r2SCAN+rVV10 predicts that monoclinic CH$_3$NH$_3$InI$_3$ [Pm, #6] has an interband part of Im ε(ω) at a photon energy of 3 eV of 1.9 and an interband part of Im ε(ω) at a photon energy of 5 eV of 3.1.